compound	space group	system	functional	calculated E$_{gap}$ [eV]
WMo$_2$Se$_2$Te$_4$	P-6m2	-	PBEsol+DMFT	0.44
Ga$_4$SnSb$_2$Te	I-42m	-	HSE06	0.69
La2Au4Zn2GaSn	C222	-	PBEsol+D3(BJ)	0.00
aluminum trichloride	R-3, No. 148	pressure: 6 GPa	optB88-vdW	5.12